First-principles data

[r2SCAN] cinnabar (mercury sulfide) (P3₂21): single-crystal elastic constant C44 = 15.09 GPa, Hill-averaged Poisson ratio = 0.237, polycrystalline longitudinal sound velocity = 2.071 km s⁻¹, transverse wave speed cT in a polycrystalline solid = 1.215 km s⁻¹, Debye temperature from elastic constants = 136.4 K [measured: C44 = 21.4 GPa (cinnabar, single crystal), longitudinal speed of sound = 2.4 km/s (cinnabar), transverse speed of sound = 1.27 km/s (cinnabar); HgS (phase not stated): Debye temperature = 152 K (calorimetric, extrapolated to 0 K)]
[HSE06] Heusler HfPd2Sn (Fm-3m): single-crystal elastic constant C44 = 76.32 GPa, Hill-averaged Poisson ratio = 0.429
[PET-OMat-S (machine-learned potential)] Mg4CuSi (I422): single-crystal elastic constant C44 = 24.59 GPa, Hill-averaged Poisson ratio = 0.332, polycrystalline longitudinal sound velocity = 5.314 km s⁻¹, transverse wave speed cT in a polycrystalline solid = 2.667 km s⁻¹, Debye temperature from elastic constants = 335.8 K
[PBEsol] Hg₈Se₃Te₅ (P3m1): single-crystal elastic constant C44 = 11.31 GPa, Hill-averaged Poisson ratio = 0.364, polycrystalline longitudinal sound velocity = 2.792 km s⁻¹, transverse wave speed cT in a polycrystalline solid = 1.291 km s⁻¹, Debye temperature from elastic constants = 135.9 K
[PET-MAD-S 1.6 (machine-learned potential)] Cd4S2SeTe (I-42m): single-crystal elastic constant C44 = 20.92 GPa, Hill-averaged Poisson ratio = 0.368, polycrystalline longitudinal sound velocity = 3.636 km s⁻¹, transverse wave speed cT in a polycrystalline solid = 1.663 km s⁻¹, Debye temperature from elastic constants = 182.7 K
[SevenNet-l3i5 (machine-learned potential)] Sc₆O (P-31m): single-crystal elastic constant C44 = 40.26 GPa, Hill-averaged Poisson ratio = 0.363, polycrystalline longitudinal sound velocity = 7.589 km s⁻¹, transverse wave speed cT in a polycrystalline solid = 3.524 km s⁻¹, Debye temperature from elastic constants = 433.2 K
[PET-OMAD-S+D3(BJ) (machine-learned potential)] HgGa₄As₄Se (R3m): single-crystal elastic constant C44 = 27.41 GPa, Hill-averaged Poisson ratio = 0.293, polycrystalline longitudinal sound velocity = 4.195 km s⁻¹, transverse wave speed cT in a polycrystalline solid = 2.271 km s⁻¹, Debye temperature from elastic constants = 265.4 K
[HSE12s] MgNi₂Cu₃ (P6/mmm): single-crystal elastic constant C44 = 47.72 GPa, Hill-averaged Poisson ratio = 0.295, polycrystalline longitudinal sound velocity = 5.152 km s⁻¹, transverse wave speed cT in a polycrystalline solid = 2.777 km s⁻¹, Debye temperature from elastic constants = 388.6 K